When a (100)-oriented slab of InAlO3 (~10 Å thick, indexed on the ordered crystal's axes) is calculated with HISS, the calculated band gap is 4.24 eV. We ran DFT-HSE06 on the BaZrP2 (11-20) surface (R-3m) (7.8 Å thick layer) and found that its calculated band gap is 0.83 eV. We ran DFT-HSE06 on the W6Ag (100) surface (C2/m) (9.4 Å thick layer) and found that its calculated band gap is 0.00 eV. We ran RS-DDH on Sc3Al2As3Se3 (Pmm2) and found that its calculated band gap is 2.19 eV. We ran DFT-HSE06 on the Y3RhNi (010) surface (P21/m) (11.8 Å thick layer) and found that its calculated band gap is 0.00 eV. When BaCu2In (R-3m) is calculated with HISS+SOC, the calculated band gap is 0.00 eV. We ran r2SCAN-L on the Co5Se8 (001) surface (F-43m) (14.5 Å thick layer) and found that its calculated band gap is 0.00 eV. We ran DFT-r2SCAN on the CaLaPd4Ga2 (11-20) surface (P-6m2) (4.4 Å thick layer) and found that its calculated band gap is 0.00 eV.